[r²SCAN] calcite-type InBO3 (R-3c): electron effective mass = 0.45 m_e
[r²SCAN] huanzalaite (magnesium tungstate): electron effective mass = 2.98 m_e
[r²SCAN] BiICl2 (P21/m): electron effective mass = 0.39 m_e
[r²SCAN] vacancy-ordered double perovskite Cs2ZrBr6 (Fm-3m): electron effective mass = 2.09 m_e
[r²SCAN+rVV10] thorite (thorium silicate): electron effective mass = 2.40 m_e
[r²SCAN] vacancy-ordered double perovskite cesium hexabromostannate (Fm3̄m): electron effective mass = 0.39 m_e
[r²SCAN+rVV10] rhombohedral NaLi₂BiCl₆ (R3̄): electron effective mass = 3.00 m_e
[r²SCAN+D4] tetragonal Bi₂ThO₄Cl₂ (I4/mmm): electron effective mass = 0.47 m_e
[r²SCAN+D4] CdSb2O4 (C2/m): electron effective mass = 0.79 m_e
[r²SCAN+rVV10] orthorhombic sodium hexafluoroplumbate (Na₂PbF₆) (Immm): electron effective mass = 0.82 m_e
[r²SCAN+rVV10] monoclinic Hg₂Br₂ClF (Cm): electron effective mass = 0.46 m_e
[r²SCAN+rVV10] SbO(AsO4) (Pnma): electron effective mass = 0.34 m_e
[r²SCAN+rVV10] KSiHS (P21/m): electron effective mass = 0.41 m_e